formula, symmetry, system, theory, remark, result
trigonal ditungsten carbide, P-31m, "one extra Nb atom, in a W site, the original W pushed off it", DFT (r2SCAN), -, Nb Bader charge 1.36 e; local magnetic moment on Nb 0 μ_B; relaxation volume 18.9 Å3; minimum Nb-C distance 2.15 angstrom; minimum Nb-W distance 2.75 angstrom
Nb atom inserted into amorphous TaB2, -, "optimized from starting points in the largest free-volume pockets, avg. over sites", DFT (r2SCAN), a learned potential made the glass, Bader charge of Nb at its equilibrium site 1.18 e; Bader volume of Nb at rest 12.0 Å3; magnetic moment of Nb at its equilibrium site 0 μ_B; distance from Nb to its nearest neighbor at rest 2.22 angstrom
Nb dissolved interstitially in amorphous silicon nitride SiN:H with 20% H, -, "for q = +3, averaged over cells with only the lowest-energy site of each counted", DFT (r2SCAN), the glass is a bond-switching model; the guest binds to a flaw of the glass in some cells, net Bader charge of Nb 1.96 e; net spin magnetization 1.5 μ_B
niobium in place of an ruthenium atom in amorphous Ru50Zr50, -, "mean across local environments, one per site", DFT (r2SCAN), a learned potential made the glass, "net Bader charge of Nb 0.21 e; VB(Nb) 18.6 Å3; magnetic moment of Nb 0 μ_B; d_min(Nb–X), X = any neighbouring atom 2.46 angstrom"